Simulation summary

formula  system  method  remark  transition level above valence band (+2/0) [eV]  pressure coefficient of the transition level's height above the valence band (+2/0) [meV/GPa]  pressure coefficient of the transition level's depth below the conduction band (+2/0) [meV/GPa]
4H-SiC  Si–O complex (Si_C–O_i), ground-state configuration in each charge state  DD-r2SCAN  its two charges lie on unlike sites or axes; not checked against measurements  1.47  18  -15